Computed values

ωB97M-V//ωB97X-D3(BJ) predicts that gaseous VO(NH2)3 (name: triamidooxovanadium) has a V 3d share of the extra electron's orbital in the relaxed anion of 81 %, a N 2p share of the extra electron's orbital in the relaxed anion of 6 %, a O 2p share of the extra electron's orbital in the relaxed anion of 4 % and a root-mean-square radius of the extra electron's orbital in the relaxed anion of 1.2 Å.
ωB97M-V//ωB97X-D3(BJ) gives gaseous VOCl3 (name: trichlorooxovanadium) a V 3d share of the extra electron's orbital in the relaxed anion of 72 %, a Cl 3p share of the extra electron's orbital in the relaxed anion of 23 % and a root-mean-square radius of the extra electron's orbital in the relaxed anion of 1.4 Å.
ωB97M-V//ωB97X-D3(BJ) gives gaseous V(NMe2)3 (name: tris(dimethylamido)vanadium) a V 3d share of the extra electron's orbital in the relaxed anion of 76 %, a V 4s share of the extra electron's orbital in the relaxed anion of 20 % and a root-mean-square radius of the extra electron's orbital in the relaxed anion of 1.4 Å.
ωB97M-V//ωB97X-D3(BJ) predicts that gaseous V(OiPr)3 (name: triisopropoxovanadium) has a V 3d share of the extra electron's orbital in the relaxed anion of 82 %, a V 4s share of the extra electron's orbital in the relaxed anion of 11 %, a O 2p share of the extra electron's orbital in the relaxed anion of 4 % and a root-mean-square radius of the extra electron's orbital in the relaxed anion of 1.3 Å.
ωB97M-V//ωB97X-D3(BJ) predicts that gaseous V(O)H3 (name: trihydridooxovanadium) has a V 3d share of the extra electron's orbital in the relaxed anion of 88 %, a H 1s share of the extra electron's orbital in the relaxed anion of 7 % and a root-mean-square radius of the extra electron's orbital in the relaxed anion of 1.1 Å.
ωB97M-V//ωB97X-D3(BJ) predicts that gaseous V(NEtMe)2 (name: bis(ethylmethylamido)vanadium) has a V 3d share of the extra electron's orbital in the relaxed anion of 73 %, a V 4s share of the extra electron's orbital in the relaxed anion of 10 %, a N 2p share of the extra electron's orbital in the relaxed anion of 5 %, a share of the extra electron's orbital in the relaxed anion that lies outside the free atoms' occupied shells of 9 % and a root-mean-square radius of the extra electron's orbital in the relaxed anion of 1.6 Å.
ωB97M-V//ωB97X-D3(BJ) predicts that gaseous VI4 (name: vanadium tetraiodide) has a V 3d share of the extra electron's orbital in the relaxed anion of 71 %, a I 5p share of the extra electron's orbital in the relaxed anion of 27 % and a root-mean-square radius of the extra electron's orbital in the relaxed anion of 1.6 Å.